Simulation summary

trigonal Cd4S5SeZn2 (P3m1, #156)
functional: Stillinger-Weber (force field)
shear modulus (Hill average): 37.53 GPa
Young's modulus (Hill average): 95.91 GPa
elastic constant C11: 127.5 GPa
elastic constant C12: 45.07 GPa
elastic constant C13: 43.17 GPa
elastic constant C33: 129.0 GPa